HfPt₂Si₂ [I4/mmm, tetragonal], lattice fixed to that of HfNi₂Si₂ by SCAN -> D(E) averaged from about 0.2 eV below to about 0.2 eV above E_F 0.426 states/eV per atom
Fr2Ga2As2O [C2/m] by PBEsol -> cell volume per atom 26.7 Å^3/atom
GaAl₂As₃ [Immm, orthorhombic] by LDA -> lowest ω_opt(Γ) (< 0 if imaginary) 77.87 cm⁻¹
NaCu₃Se₂ [P-3m1, trigonal] by PBEsol -> elastic Debye temperature θ_D 202.1 K
Sc2AlN3 [I4/mmm] by PET-MAD-S 1.6 (machine-learned potential) -> lowest ω_opt(Γ) (< 0 if imaginary) 85.35 cm⁻¹
ZrAgSi [P-6m2, hexagonal] by RPA@r²SCAN -> enthalpy of formation -0.31 eV per atom
Ag₂ZnPbS₄ [I-4, tetragonal] by ωB97X -> computed E_g (direct) 5.375 eV
Co₂NiAl [P4/mmm, tetragonal], -3% [110] uniaxial strain by HSE03 -> D(E) averaged from about 0.2 eV below to about 0.2 eV above E_F 0.312 states/eV per atom, spin polarisation near the Fermi level -1.49 %, maximum atom-resolved spin moment 1.992 μB, strain energy 13.16 meV atom⁻¹, uniaxial normal stress (compression negative) -12.23 GPa
Ba₂HFCl₂ [P-4m2, tetragonal] by PBEsol -> cell volume per atom 22.3 Å^3/atom
Pt₂Cu₅Ni [I4/mmm, tetragonal], (100) in-plane biaxial strain of -1% by HSE06 -> strain energy 1.949 meV atom⁻¹, average in-plane stress (σ_xx + σ_yy)/2 (tensile > 0) -2.728 GPa
AlB2-type HfB₂ [P6/mmm, hexagonal], (10-10) in-plane biaxial strain of +2.25% by HSE06 -> computed E_g 0.00 eV; vs observed: unstrained HfB2 (P6/mmm): band gap 0 eV (a metal, no gap)
MnPdNi₂ [P4/mmm, tetragonal] by HSE06 (remark: doubtful: it relaxed to a cell whose proportions differ from the given one's by over 8%) -> lowest ω_opt(Γ) (< 0 if imaginary) 144.1 cm⁻¹
PNO₂H₆ [C2/m, monoclinic] by rVV10 -> D(E) averaged from about 0.2 eV below to about 0.2 eV above E_F 0.526 states/eV per atom
Rb₂SCl₆ [Fm-3m, cubic], uniaxial strain ∥ [111]: +1%, transverse dimensions constant by PBEsol+D3(BJ) -> lowest ω_opt(Γ) (< 0 if imaginary) 59.62 cm⁻¹, direction-averaged optical dielectric constant 4.038, n_∞ (orientational average) 2.009, birefringence (n_e − n_o) -0.011
HfZr₃Zn₂ [P4mm, tetragonal], lattice fixed to that of HfZr₃Au₂ by PBEsol -> (ρλ)_c 18.07 10⁻¹⁶ Ω m²
Ba3SiO [Imma] by WC -> enthalpy of formation -1.44 eV per atom